We ran TASK on r2SCAN geometries on bulk AlAs (F-43m) in which 3.12% of the aluminum sites are occupied by tin (impurity density 6.8×10²⁰ cm⁻³) (neutral dopants in a periodic supercell, undoped r2SCAN lattice parameters, without SOC) (remark: not checked against measurements; dopant states pin the Fermi level, so the carrier count is an estimate) and found that its mean energy of the majority-spin Sn s level in the conduction band (above the valence band edge) is 2.45 eV, its bottom of the majority-spin Sn s level in the conduction band (above the valence band edge) is 2.23 eV, its top of the majority-spin Sn s level in the conduction band (above the valence band edge) is 2.52 eV, its filling of the majority-spin Sn s level in the conduction band is 79 % and its share on Sn of the majority-spin Sn s level in the conduction band is 31 %.